Crystal, Symmetry, Case, Functional, Strain energy [meV atom⁻¹], Average in-plane stress (tensile positive) [GPa]
trigonal LiNa3S4, No. 164, (0001)-plane biaxial strain: +1.2%, PBEsol, 1.260, 0.934